Calculated properties

According to DFT-r2SCAN, Be₂GaPTe₂ (P3m1, #156) has a calculated electronic band gap of 1.59 eV.
According to PBEsol+DMFT at 600 K, Fe2SbO6 (P-421m) (double counting: following, kelvin: 600) has a relative DMFT spectral weight of the magnetic ions at the poorer gap edge (taken as 0 for no gap or a gap set by a wide band) of 29 %.
At the DFT-r2SCAN level, V₅C₂N₃ (I4/mmm, #139) shows a shear elastic modulus of 190 GPa and a Young's modulus of 468 GPa.
At the DFT-HSE06 level, lanthanum(III) fluoride (P6₃/mmc, #194) shows a magnetic moment of 0.00 μB/atom.
According to DFT-PBEsol, FeSbS (P21/c) has a ρ of 7.27 g cm⁻³. As measured, it has a density of 6.72 g/cm³ (gudmundite, measured on natural mineral).
According to DFT-r2SCAN, Cs2Co2O5 (P63) has a formation energy from the elements of -1.33 eV/atom.
According to DFT-r2SCAN, Ti₆BiSb (Pm3̄, #200) has a largest atomic magnetic moment of 0.60 μB, a saturation magnetic polarisation J_s of 0.41 T, an absolute DOS spin polarization at E_F of 1 % and a ferromagnetic stabilization energy relative to the lowest competing magnetic order of 18 meV per magnetic atom.
According to DFT-PBE, K₂LiYH₅ (P4/nmm, #129) has a formation energy from the elements of -0.40 eV/atom.